P substituting for Sc at the Σ5 (310)[001] symmetric tilt grain boundary in L1_2-Al₃Sc (one solute per 1.06 nm² of boundary area) was studied in RPBE (remark: not checked against measurements; the solute relaxes over 1 Å off that site), where its minimum segregation energy over all sites, relative to a substitutional site in bulk Al₃Sc (negative if bound) equals -1.36 eV.